Simulation summary

gaseous Pt(CO)3(SMe2)⁻ (doublet, in loosely held pieces, anion of: tricarbonyl(dimethyl sulfide)platinum) was studied in ωB97X-D3(BJ), where its distance between the closest pair of platinum and carbon atoms equals 1.905 Å and its r(Pt-S) equals 5.025 Å.